Crystal, Space group, Method, Stokes shift of Ce³⁺ [eV]
K2Sr3Br8, C2, r2SCAN+U ΔSCF, 0.13